DFT results

At the PBEsol level, BiISr2 [#166] shows a hole mass (harmonic mean over directions) of 0.330 m_e, a shear modulus (Hill average) of 13.37 GPa, a Young's modulus (Hill average) of 33.57 GPa, an elastic constant C11 of 44.86 GPa and an elastic constant C12 of 14.97 GPa. At the PET-MAD-S 1.6+D3(BJ) (machine-learned potential) level, Ag2BiIn4SbTe4 [#21] shows a volume of 34.2 Å³/atom. According to v2-sregTM, Rh3Ni3Ru2Al8 [P4/mmm] (+0.5% biaxial strain in the (001) plane) has a density of states within about 0.4 eV of the Fermi level of 0.345 states/eV per atom. According to r2SCAN+D3(BJ), C14H22CuN4 [#2] has a magnetic moment of 0.02 μB/atom. At the r2SCAN+SOC level, Y4SiPTeSe [Imma] (C2/m order with 100% unlike pairs) (remark: doubtful: it includes the strain energy of another functional's geometry) shows a formation energy of -1.61 eV/atom. At the PBEsol level, Au2BeGeSe4 [#40] shows a volume of 22.9 Å³/atom. At the optB88-vdW level, FeMn6Pd [#25] shows a magnetic moment of 0.00 μB/atom. At the r2SCAN level, half-Heusler HfPbPt [#216] shows a bulk modulus of 141 GPa. At the r2SCAN level, V8Zn [#139] (remark: doubtful: the average over energy may be far from the value at the Fermi level itself, and can even change the other way) shows a density of states within about 0.2 eV of the Fermi level of 1.178 states/eV per atom. At the AM05 level, Ag2Cu3In5 [P3m1] (remark: doubtful) shows a density of states within about 0.2 eV of the Fermi level of 0.334 states/eV per atom. According to HSE06@PBE, KO3Ta [#227] has a calculated band gap of 4.88 eV. In the lab, KO3Ta (Fd-3m) shows a band gap of 4.6 eV (powder). According to r2SCAN+rVV10, Cl2CrO2Tl [#25] (FM state) (remark: doubtful) has a hole mass (harmonic mean over directions) of 1.181 m_e. According to vdW-DF3-opt2, C7H7IN2O [P-1] has an electron effective mass of 2.88 m_e. According to MACE-MPA-0 (machine-learned potential), Ba4PBiSe [I4mm] has a lowest optical phonon at the zone centre (negative if imaginary) of -62.33 cm⁻¹. At the MACE-MPA-0 (machine-learned potential) level, NaSe2Tb [#166] shows a volume of 26.4 Å³/atom. According to SevenNet-l3i5 (machine-learned potential), C5Hf4Nb [#87] has a formation energy of -0.94 eV/atom. At the r2SCAN level, Ag2MgS4Si [#31] shows a formation energy of -0.79 eV/atom. According to r2SCAN, Al4BGaP6 [#8] (+1% strain applied along the [010] axis) has a calculated smallest direct gap of 1.375 eV. According to r2SCAN, CdSe5Sn4 [#87] (+0.75% equibiaxial strain in (001)) (remark: doubtful: the cells may differ in a second way, such as a distortion that only some of them made, so their differences needn't come from the stated change) has a calculated band gap of 0.33 eV. According to r2SCAN, ScTa2In3 [Cmmm] has a density of states within about 0.2 eV of the Fermi level of 0.531 states/eV per atom. According to r2SCAN, MnPt7Si2 [#139] (-3% axial strain along [001] at fixed cross-section) has a magnetic moment of 0.45 μB/atom. According to PBEsol, Al3GeIrSnY3 [#174] has a volume of 20.2 Å³/atom. According to rev-vdW-DF2, Al3InP3Sb [#25] has a lowest optical phonon at the zone centre (negative if imaginary) of 65.15 cm⁻¹. According to HSE06, IrGa2 [Fm-3m] (remark: doubtful: it includes the strain energy of another functional's geometry) has a formation energy of -0.46 eV/atom.